First-principles data

* CO adsorbed on hydroxylated wurtzite ZnO(0001), with 5.6 bridging OH per nm², coverage 0.92 per nm², intact: ωB97M-V//r²SCAN+rVV10 (remark: not checked against measurements; the slab has an unscreened polarization field; a bond of the surface opens) adsorption energy, defined as E(adsorbate/surface) − E(surface) − E(free adsorbate) -0.40 eV
* CH2CO on the Si-terminated (111) surface of CoSi2: rev-vdW-DF2 (remark: this method missed its lab check) energy of adsorption (negative = exothermic) -1.72 eV, formation energy referenced to gas-phase CH4, H2O and H2 2.15 eV
* SiBr3I adsorbed on Si-terminated C49-TiSi2(021) (axes a < c < b): r²SCAN+rVV10//rev-vdW-DF2 (remark: the same calculation in rev-vdW-DF2 missed its lab check) energy of adsorption (negative = exothermic) -0.48 eV, formation energy relative to HBr(g), SiH4(g), HI(g) and H2(g) -3.51 eV
* SiClI3 on the Si-terminated (111) surface of NiSi2: r²SCAN+rVV10//rev-vdW-DF2 (remark: the same calculation in rev-vdW-DF2 missed its lab check) energy of adsorption (negative = exothermic) -0.70 eV, formation energy relative to HCl(g), SiH4(g), HI(g) and H2(g) -3.56 eV
* atomic S adsorbed on hydroxylated anatase TiO2(001), with 4.7 terminal OH per nm², coverage 0.78 per nm²: ωB97M-V//r²SCAN+rVV10 (remark: not checked against measurements; the real surface's reconstruction is left out) adsorption energy, defined as E(adsorbate/surface) − E(surface) − E(free adsorbate) -1.42 eV
* RuCp2 adsorbed on Si0.5Ge0.5(100)-(2×1), with one H on each dimer atom, coverage 0.82 per nm², intact: HSE06-D3//r²SCAN+rVV10 (remark: not checked against measurements; one random arrangement of the alloy) adsorption energy, defined as E(adsorbate/surface) − E(surface) − E(free adsorbate) -0.68 eV
* H2S/bixbyite-In2O3(111) (clean surface), coverage 0.56 per nm², intact: ωB97M-V//r²SCAN+rVV10 (remark: not checked against measurements; at best metastable, as a reacted form is lower in r2SCAN+rVV10) adsorption energy, defined as E(adsorbate/surface) − E(surface) − E(free adsorbate) -0.64 eV
* SiCl2F2 adsorbed on Ru/Si-terminated CsCl-type RuSi(110): optB88-vdW//rev-vdW-DF2 (remark: the same calculation in rev-vdW-DF2 missed its lab check) energy of adsorption (negative = exothermic) -0.42 eV, formation energy relative to HF(g), SiH4(g), HCl(g) and H2(g) -4.71 eV
* Si2H6 adsorbate on β-phase Si3N4(0001) with 6.0 F and 6.0 NH per nm², coverage 0.67 per nm², intact: ωB97M-V//r²SCAN+rVV10 (remark: not checked against measurements) adsorption energy, defined as E(adsorbate/surface) − E(surface) − E(free adsorbate) -0.40 eV
* HCl on the hydroxylated (0001) face of alpha-phase Al2O3 bearing 15.3 bridging OH nm⁻², coverage 0.73 per nm², intact: RPA+rSE@PBEsol//r²SCAN+rVV10 (remark: not checked against measurements; at best metastable, as a reacted form is lower in r2SCAN+rVV10) adsorption energy, defined as E(adsorbate/surface) − E(surface) − E(free adsorbate) -0.36 eV
* cyclo[CH2CH2CH2CH2CH2]/Al3Ti(110) adsorption system (Al-terminated surface): RPBE//rev-vdW-DF2 (remark: the same calculation in rev-vdW-DF2 missed its lab check) energy of adsorption (negative = exothermic) 0.16 eV, formation energy relative to CH4(g) and H2(g) 4.26 eV
* adsorbed Al(CH3)3 on the Al-terminated γ-TiAl(110) surface: optB88-vdW//rev-vdW-DF2 (remark: the same calculation in rev-vdW-DF2 missed its lab check; some starts fell apart, so it may be short-lived) energy of adsorption (negative = exothermic) -0.94 eV, ΔE_f (vs. Al(s), CH4(g), H2(g)) 0.88 eV
* phenol adsorbed on a free monolayer of MoS2, coverage 0.72 per nm², intact: r²SCAN+rVV10 (remark: not checked against measurements) adsorption energy, defined as E(adsorbate/surface) − E(surface) − E(free adsorbate) -0.58 eV
* H2S adsorbed on hydroxylated bixbyite Y2O3(111), with 3.1 bridging OH per nm², coverage 0.52 per nm², intact: r²SCAN+rVV10 (remark: not checked against measurements; at best metastable, as a reacted form is lower in r2SCAN+rVV10) adsorption energy, defined as E(adsorbate/surface) − E(surface) − E(free adsorbate) -0.66 eV
* AlMe2(OiPr) adsorbed on bare Si(100), with buckled dimers (p(2×2)), coverage 0.85 per nm², intact: RPBE-D3//r²SCAN+rVV10 (remark: the same calculation in r2SCAN+rVV10 missed its lab check; counts from the monomer, though the vapour can be largely dimers; at best metastable, as a reacted form is lower in r2SCAN+rVV10) adsorption energy, defined as E(adsorbate/surface) − E(surface) − E(free adsorbate) -2.31 eV
* SiH3(NiPr2)/β-Ga2O3(010) (clean surface), coverage 0.73 per nm², intact: ωB97M-V//r²SCAN+rVV10 (remark: not checked against measurements; partly dissociated, with a bond stretched by over 18%; the surface is metastable, as it has a lower form; at best metastable, as a reacted form is lower in r2SCAN+rVV10) adsorption energy, defined as E(adsorbate/surface) − E(surface) − E(free adsorbate) -1.84 eV